r2SCAN on HSE06 geometries run on low quartz (silicon dioxide), complex formed by a P atom occupying a Si lattice site and a Ge atom occupying a Si lattice site (P_Si–Ge_Si), charge 0, spin 1/2, about C1 symmetry, nucleus: Ge with 4 O at 1.78 to 2.12 Å, part of the defect and with the most spin (remark: this charge is never the stable one) finished: germanium-73 quadrupole coupling constant (QCC) = 39.0 MHz, Voronoi atomic spin population ρ = 0.487 electrons
hybrid DFT (HSE06) run on α-quartz germanium oxide in P3121, trigonal, B atom occupying a Ge lattice site (B_Ge), charge +1, spin 1, about C1 symmetry, nucleus: Ge with 4 O at 1.72 to 1.83 Å, 4.13 Å from the atom with the most spin (remark: a lower, rearranged state exists) finished: germanium-73 quadrupole coupling constant (QCC) = -41.1 MHz, asymmetry parameter of the electric-field-gradient (EFG) tensor = 0.49, Voronoi atomic spin population ρ = -0.007 electrons, l = 0 projected spin population in the atom's PAW sphere = -0.004 electrons, p contribution to the site's PAW-sphere spin magnetisation = -0.009 electrons, integrated d spin density inside the atomic PAW sphere = 0.003 electrons
hybrid DFT (HSE06) run on β-trisilicon tetranitride in P63/m, hexagonal, complex formed by a N vacancy and a Ge atom occupying a Si lattice site (V_N–Ge_Si), charge 0, spin 1/2, on the N site with 3 Si at a mean 1.73 Å, about Cs symmetry, nucleus: Ge with 3 N at 1.90 to 1.95 Å, part of the defect, 2.71 Å from the atom with the most spin finished: germanium-73 quadrupole coupling constant (QCC) = 31.1 MHz, asymmetry parameter of the electric-field-gradient (EFG) tensor = 0.69, Voronoi atomic spin population ρ = 0.090 electrons, l = 0 projected spin population in the atom's PAW sphere = -0.022 electrons, p contribution to the site's PAW-sphere spin magnetisation = 0.020 electrons, integrated d spin density inside the atomic PAW sphere = 0.023 electrons
PBEsol on HSE06 geometries run on α-aluminium oxide, complex formed by an O vacancy and a Ge atom occupying an Al lattice site (V_O–Ge_Al), charge 0, spin 1/2, about C1 symmetry, nucleus: Ge with 3 O at 1.95 to 2.20 Å, part of the defect and with the most spin finished: germanium-73 quadrupole coupling constant (QCC) = 52.1 MHz, Voronoi atomic spin population ρ = 0.257 electrons